Computed values

When Rh6SnPb (C2/m) (Cmmm order) is calculated with DFT (r2SCAN), the mean atomic volume is 15 Å^3/atom.
When ReSeTe (P-1) is calculated with rev-vdW-DF2, the mean atomic volume is 24 Å^3/atom.
We ran SevenNet-0 (machine-learned potential) on silver copper gallium telluride (AgCu2GaTe4) (I-42m) and found that its lowest zone-centre optic mode frequency (negative when imaginary) is 30.29 cm⁻¹.
When C4H6N4O3Te2 (P-1) is calculated with rev-vdW-DF2, the calculated minimum direct band gap is 2.489 eV.